Task: estimate the CAM-B3LYP result for Ga8S8Te3Se in No. 25 (remark: doubtful: it includes the strain energy of another functional's geometry).
Answer: mixing energy relative to Ga2S2Te and Ga2S2Se in the I41md structure 3.835 meV/atom